Q: What does HSE give for the As$_{O}$ defect in c-indium oxide (charge +2, spin 1/2, about C1 symmetry, nucleus: In with 5 O at 2.09 to 2.24 Å and 1 As at 2.76 Å, 2.76 Å from the atom with the most spin) (remark: this charge is never the stable one; the isotropic part lacks core polarization)?
A: The indium-115 isotropic HFC constant is -9.96 MHz and the anisotropic ¹¹⁵In hyperfine interaction constant b (A∥ = a + 2b) is 19.4 MHz.